DFT results

At the r2SCAN+U level, Cu<sub>3</sub>FeCmTi<sub>3</sub>O<sub>12</sub> [R-3] shows a mean atomic volume of 10.3 Å³/atom.